Computed values

At the PBEsol level, HfTiZr6Pd4 in I4mm shows a longitudinal speed of sound in a polycrystal of 4.864 km/s, a transverse speed of sound in a polycrystal of 2.441 km/s and an elastic Debye temperature of 306.0 K.

According to PBEsol, AgCuMo8 in P-1, No. 2 has a longitudinal speed of sound in a polycrystal of 5.737 km/s, a transverse speed of sound in a polycrystal of 2.661 km/s and an elastic Debye temperature of 360.3 K.